First-principles data

According to DFT (PBEsol), MgSc3Pt2 in P4/mmm (in the unit cell of MgSc3Ni2) has a mean density of states in a window of roughly ±0.2 eV centred on E_F of 0.880 states/eV per atom.
According to DFT (LDA), AgCu in P4/mmm has a mean density of states in a window of roughly ±0.2 eV centred on E_F of 0.278 states/eV per atom and a Fermi velocity averaged over the Fermi surface of 10.18 10⁵ m/s.
According to DFT (LDA), Mg3Lu4Ga in P4/mmm has a mean density of states in a window of roughly ±0.2 eV centred on E_F of 0.879 states/eV per atom.
At the DFT (PBEsol) level, Ti5Fe4Ir in P4/mmm shows a mean density of states in a window of roughly ±0.2 eV centred on E_F of 0.624 states/eV per atom, a spin polarization around the Fermi energy of 38.55 %, a Voigt–Reuss–Hill shear modulus of 87.46 GPa, a polycrystalline Young's modulus (Hill) of 230.9 GPa, an elastic stiffness constant C11 of 360.8 GPa and an elastic stiffness constant C12 of 126.7 GPa.
According to hybrid DFT (HSE06), NpIr2Ge2 in I4/mmm has a mean density of states in a window of roughly ±0.2 eV centred on E_F of 0.295 states/eV per atom, a spin polarization around the Fermi energy of 12.90 % and a maximum spin magnetic moment on a single atom of 3.812 μ_B.
According to r2SCAN+rVV10, Mn5CoNi in R3m (-1% biaxial strain in the (0001) plane) has a mean density of states in a window of roughly ±0.2 eV centred on E_F of 1.313 states/eV per atom, an energy relative to the unstrained structure of 4.239 meV per atom and a mean in-plane normal stress in the tension-positive convention of -6.984 GPa.
At the DFT (PBEsol) level, CdCuZn2O4 in P2/m (under 8 GPa) shows a mean density of states in a window of roughly ±0.2 eV centred on E_F of 0.452 states/eV per atom.
At the MS-PBEl level, TaCu8 in I4/mmm shows a mean density of states in a window of roughly ±0.2 eV centred on E_F of 0.572 states/eV per atom.
At the DFT (r2SCAN) level, Na5CuN2 in I4/mmm shows a mean density of states in a window of roughly ±0.2 eV centred on E_F of 0.379 states/eV per atom.
At the AM05 level, NiAu2CuSn4 in C2/m shows a mean density of states in a window of roughly ±0.2 eV centred on E_F of 0.348 states/eV per atom.
At the HSEsol level, ZnGaSnBi3 in Imm2 (+6.75% shear strain between [001] and [100]) shows a mean density of states in a window of roughly ±0.2 eV centred on E_F of 0.091 states/eV per atom.
At the LAK level, HfZr4C4P in I4/mmm shows a mean density of states in a window of roughly ±0.2 eV centred on E_F of 0.172 states/eV per atom.
According to hybrid DFT (HSE06), γ-MoNi3 has a mean density of states in a window of roughly ±0.2 eV centred on E_F of 0.456 states/eV per atom.
According to WC, D022 VNi3 in I4/mmm has a mean density of states in a window of roughly ±0.2 eV centred on E_F of 0.663 states/eV per atom and a Fermi velocity averaged over the Fermi surface of 2.728 10⁵ m/s.
At the DFT (r2SCAN) level, ScIrCoGe in F-43m (under 15 GPa) shows a mean density of states in a window of roughly ±0.2 eV centred on E_F of 0.268 states/eV per atom, a Fermi velocity averaged over the Fermi surface of 5.342 10⁵ m/s, a spin polarization around the Fermi energy of 88.74 % and a maximum spin magnetic moment on a single atom of 1.201 μ_B.
At the DFT (LDA) level, TiPt2Al5 in I4/mmm (+1.2% uniaxial strain parallel to [100]) shows a mean density of states in a window of roughly ±0.2 eV centred on E_F of 0.313 states/eV per atom.